DFT results

| Crystal | Space group | Theory | ΔHf [eV per atom] |
|---|---|---|---|
| GaScO3 | R-3c | DFT (PBE) | -2.56 |